[r²SCAN] YMnC2 (Cmcm): formation energy per atom = -0.35 eV atom⁻¹